crystal	symmetry	theory	remark	result
Mn2 O9 Pb1 Si2 Sr1	Pca2_1, no. 29	r²SCAN+U	-	highest magnetic moment on any atom 3.32 Bohr magnetons; μ_0M_s 0.00 T; energy gain of the FM state over the most stable alternative spin configuration -2.3 meV per magnetic atom
Re3 Ru1 W4	Im-3m, no. 229	HSE	the magnetic order is undecided	highest magnetic moment on any atom 1.27 Bohr magnetons; μ_0M_s 0.24 T; energy gain of the FM state over the most stable alternative spin configuration 66 meV per magnetic atom
HgNiMn2O6	R-3	r²SCAN+U	the magnetic order is undecided	highest magnetic moment on any atom 2.63 Bohr magnetons; μ_0M_s 0.44 T; energy gain of the FM state over the most stable alternative spin configuration -35.5 meV per magnetic atom
Fe4 Mn5 Sb2 Se5	I4/mmm, no. 139	r²SCAN	the magnetic order is undecided	highest magnetic moment on any atom 4.46 Bohr magnetons; μ_0M_s 0.24 T; absolute spin polarisation at the Fermi level 35 %; energy gain of the FM state over the most stable alternative spin configuration -28 meV per magnetic atom
Co1 Nb2 O8 Sn1	C2/m, no. 12	r²SCAN+U	-	highest magnetic moment on any atom 2.61 Bohr magnetons; μ_0M_s 0.00 T; energy gain of the FM state over the most stable alternative spin configuration -3 meV per magnetic atom
Au1 Ir3 O8	Cmmm, no. 65	r²SCAN	-	highest magnetic moment on any atom 0.24 Bohr magnetons; μ_0M_s 0.00 T; absolute spin polarisation at the Fermi level 0.00 %; energy gain of the FM state over the most stable alternative spin configuration -12 meV per magnetic atom
Mn2 Na1 Te3	C2/m, no. 12	r²SCAN	-	highest magnetic moment on any atom 4.27 Bohr magnetons; μ_0M_s 0.00 T; energy gain of the FM state over the most stable alternative spin configuration -169 meV per magnetic atom
Ba2 O6 Sb1 Zn1	Fm-3m, no. 225	r²SCAN+rVV10	-	highest magnetic moment on any atom 0.16 Bohr magnetons; μ_0M_s 0.09 T; absolute spin polarisation at the Fermi level 99 %; energy gain of the FM state over the most stable alternative spin configuration 7 meV per magnetic atom